Simulation summary

Measurements on AgTe (Pnma) find a band gap of 0.73 eV (orthorhombic). According to hybrid DFT (HSE06), empressite (AgTe) has a computed smallest valence-to-conduction band separation at the same k-point of 0.87 eV.
According to hybrid DFT (HSE06), NaBeF3 (P212121) has a computed smallest valence-to-conduction band separation at the same k-point of 9.69 eV.